Nb2CP MAX phase, As-for-P substitution, As doping level: 25% by PBEsol+SOC → density of states within about 0.4 eV of the Fermi level 0.348 states/eV per atom